Simulation summary

| Compound | Space group | Case | Functional | Remark | Result |
|---|---|---|---|---|---|
| bare Ru(0001) vs. a-TiO2 (4.1 OH/nm²) | - | initial uptake of tetrakis(dimethylamido)titanium after the inhibitor (dimethylamino)trimethylsilane (100 Pa; a full layer wherever it stays), precursor partial pressure 10 Pa | transition-state theory on r2SCAN+rVV10 (no better than guessing on published processes) | this method missed its lab check on sticking probabilities; first steps on ideal surfaces, not a film's selectivity; one patch of a glass that a learned potential made; the limits are for a further step that takes 1 s or no time; this approach missed its lab check on selectivity; uptake on Ru(0001) may be too high; uptake on TiO2 is rough | log10 uptake-rate ratio, Ru(0001) over TiO2, at 150 °C (lower bound) 15.4; log10 uptake-rate ratio, Ru(0001) over TiO2, at 250 °C (lower bound) 12.5; log10 uptake-rate ratio, Ru(0001) over TiO2, at 350 °C (lower bound) 10.6; orders of magnitude by which uptake on Ru(0001) is faster than on TiO2 at 150 °C, upper limit 16.9; orders of magnitude by which uptake on Ru(0001) is faster than on TiO2 at 250 °C, upper limit 13.8; orders of magnitude by which uptake on Ru(0001) is faster than on TiO2 at 350 °C, upper limit 11.7 |
| amorphous InGaZnO4 | - | Ga atom (bonded to 5 O; to 6 O without the defect; 3.65 Å from the defect) at an O vacancy holding two H (charge 0; as two H on metals; the missing O was bonded to 1 Ga and 3 Zn; nearest metals Zn at 1.7 Å, Zn at 1.9 Å, Zn at 2.5 Å, Ga at 3.1 Å and In at 3.4 Å) | DFT (r2SCAN) | not checked against measurements; a learned potential made the glass; with the core hole its sign may differ | initial-state ΔBE(Ga 1s) vs. the Ga mean in the defect-free film 0.01 eV; Ga 1s binding energy shift in the initial-state approximation, relative to the same atom without the defect -0.01 eV |
| gas-phase reaction between TaBr5 and CH3 yielding TaBr4 and CH3Br by abstraction | - | - | transition-state theory with Eckart tunneling on ωB97M-V//ωB97X-D3(BJ) | not checked against measurements; strong spin-orbit coupling is left out | decadic logarithm of the fraction of reactive collisions in the infinite-pressure limit at 100 °C -7.3; decadic logarithm of the fraction of reactive collisions in the infinite-pressure limit at 200 °C -6.5; decadic logarithm of the fraction of reactive collisions in the infinite-pressure limit at 300 °C -6.0; decadic logarithm of the fraction of reactive collisions in the infinite-pressure limit at 400 °C -5.6 |
| wurtzite gallium nitride | P63mc | interstitial Ni, charge state +2, 2 unpaired electrons, free-carrier scattering neglected, defect concentration 1 × 10²⁰ cm⁻³, directionally averaged | r2SCAN + T-matrix and Boltzmann transport | this method missed its lab check on dopants that give free carriers; the defect's scattering is probably a little low; leaves out scattering by the defect's spin or reorientation | κ_lat(200 K) 181 W/m-K; κ_lat(400 K) 91.1 W/m-K; κ_lat(600 K) 64.4 W/m-K |
| amorphous HfO2 with 6.7 OH/nm² | - | reaction O-H* + GaMe3 → O-GaMe2* + CH4 (GaMe3 = trimethylgallium), 1.19 nm² supercell | rev-vdW-DF2//r2SCAN+rVV10 | r2SCAN+rVV10 missed its lab check on barriers; one patch of a glass that a learned potential made | activation barrier relative to the adsorbed state 0.45 eV; ETS relative to the separated reactants -0.43 eV |
| rock-salt scandium arsenide | Fm-3m | r²SCAN geometry | DFT (PBEsol) | - | Sharvin conductance per unit area through the (001) plane 0.182 ×10¹⁵ S/m²; Sharvin conductance per unit area through the (110) plane 0.187 ×10¹⁵ S/m²; Sharvin conductance per unit area through the (111) plane 0.191 ×10¹⁵ S/m² |
| NaPd3Si2 | Imm2 | r2SCAN structure, axes c < a < b | hybrid DFT (HSE06) | - | Sharvin conductance per unit area through the (111) plane 0.240 ×10¹⁵ S/m² |
| amorphous indium gallium oxide (In:Ga = 3:1 in atomic ratio) with interstitial fluorine | - | fluoride site at q = -1, bond lengths F–In 2.13 and 2.22 Å, F–Ga 2.33 Å, EF at the CBM, relative to ½F2 | DFT (r2SCAN) | a learned potential made the glass; not checked against measurements; one site in one model | formation energy at charge -1 -2.83 eV |